Calculated properties

We ran r²SCAN on ScAl$_2$CON (R$\bar{3}$m, #166) and found that its field gradient Vzz (C) is 0.53 ×10²¹ V/m², its field gradient's asymmetry (C) is 0.00, its field gradient Vzz (O) is 1.13 ×10²¹ V/m², its field gradient's asymmetry (O) is 0.00, its quadrupole coupling size (O) is 0.699 MHz and its highest NQR line (O) is 0.210 MHz.

We ran r²SCAN on Ti5CO2N2 (R-3m) and found that its field gradient Vzz (N) is 0.11 ×10²¹ V/m², its field gradient's asymmetry (N) is 0.00, its quadrupole coupling size (N) is 0.053 MHz and its highest NQR line (N) is 0.040 MHz.

When Sc$_3$Ru$_3$Ge$_2$B (P$\bar{6}$2m, #189) is calculated with r²SCAN, the field gradient Vzz (Sc) is -1.11 ×10²¹ V/m², the field gradient's asymmetry (Sc) is 0.74, the quadrupole coupling size (Sc) is 5.92 MHz, the highest NQR line (Sc) is 1.20 MHz, the field gradient Vzz (Ru) is 4.89 ×10²¹ V/m² and the field gradient's asymmetry (Ru) is 0.75.

When Ca$_2$PdPtZn (Imm2, #44) is calculated with r²SCAN, the field gradient Vzz (Ca) is -2.43 ×10²¹ V/m², the field gradient's asymmetry (Ca) is 0.81, the quadrupole coupling size (Ca) is 2.40 MHz, the highest NQR line (Ca) is 0.477 MHz, the field gradient Vzz (Pd) is -14.8 ×10²¹ V/m² and the field gradient's asymmetry (Pd) is 0.72.

When Sr$_2$Pd$_4$Si$_3$ (Cmce, #64) is calculated with r²SCAN, the field gradient Vzz (Sr) is 1.76 ×10²¹ V/m², the field gradient's asymmetry (Sr) is 0.28, the quadrupole coupling size (Sr) is 13.0 MHz and the highest NQR line (Sr) is 2.15 MHz.

When V$_6$CrAl (Amm2, #38) is calculated with r²SCAN, the field gradient Vzz (Cr) is -1.78 ×10²¹ V/m², the field gradient's asymmetry (Cr) is 0.20, the quadrupole coupling size (Cr) is 6.47 MHz, the highest NQR line (Cr) is 3.25 MHz, the field gradient Vzz (Al) is 0.46 ×10²¹ V/m² and the field gradient's asymmetry (Al) is 0.91.

We ran r²SCAN on SrAu$_2$Al$_3$ (C2/m, #12) and found that its field gradient Vzz (Sr) is 3.47 ×10²¹ V/m², its field gradient's asymmetry (Sr) is 0.03, its quadrupole coupling size (Sr) is 25.6 MHz and its highest NQR line (Sr) is 4.27 MHz.

We ran r²SCAN on BaEu(OH)$_2$Cl$_2$ (P3m1, #156) and found that its field gradient Vzz (Ba) is 9.18 ×10²¹ V/m², its field gradient's asymmetry (Ba) is 0.00, its quadrupole coupling size (Ba) is 52.4 MHz, its highest NQR line (Ba) is 26.2 MHz, its field gradient Vzz (Eu) is 14.6 ×10²¹ V/m² and its field gradient's asymmetry (Eu) is 0.00.

When Ra$_5$Al$_5$Pb (P$\bar{6}$m2, #187) is calculated with r²SCAN, the field gradient Vzz (Pb) is -5.07 ×10²¹ V/m² and the field gradient's asymmetry (Pb) is 0.00.

We ran r²SCAN on URuGa$_5$ (P4/mmm, #123) and found that its field gradient Vzz (Ru) is -2.92 ×10²¹ V/m², its field gradient's asymmetry (Ru) is 0.00, its quadrupole coupling size (Ru) is 32.4 MHz and its highest NQR line (Ru) is 9.73 MHz.

We ran r²SCAN on Au$_4$In$_2$SnSb (Fmmm, #69) and found that its field gradient Vzz (In) is 3.88 ×10²¹ V/m², its field gradient's asymmetry (In) is 0.85, its quadrupole coupling size (In) is 72.5 MHz, its highest NQR line (In) is 11.3 MHz, its field gradient Vzz (Sn) is 6.07 ×10²¹ V/m² and its field gradient's asymmetry (Sn) is 0.55.

When Mg$_3$TiCo$_2$ (Fd$\bar{3}$m, #227) is calculated with r²SCAN, the field gradient Vzz (Mg) is -1.74 ×10²¹ V/m², the field gradient's asymmetry (Mg) is 0.65, the quadrupole coupling size (Mg) is 8.38 MHz, the highest NQR line (Mg) is 2.35 MHz, the field gradient Vzz (Ti) is -2.82 ×10²¹ V/m² and the field gradient's asymmetry (Ti) is 0.00.